Simulation summary

## tetragonal HfTi2AuC [P4/mmm]
r2SCAN results
ρλ along the worst axis: 32.0 ×10⁻¹⁶ Ω m²

## CaRhGa2 [Pnma]
r2SCAN results
Rh 4d PDOS per atom integrated over occupied states: 8.5
Rh 4d-band center vs. E_F (occupied states): -2.72 eV
Ga 4s PDOS per atom integrated over occupied states: 1.2
Ga 4s-band center vs. E_F (occupied states): -6.86 eV
Ga 4p PDOS per atom integrated over occupied states: 2.4
Ga 4p-band center vs. E_F (occupied states): -3.03 eV

## tetragonal ZnSiN2 [I-42d]
r2SCAN results
bulk modulus K: 217 GPa

## trigonal KNiRhBr6 [P312]
HSE06 results
calculated energy gap: 2.98 eV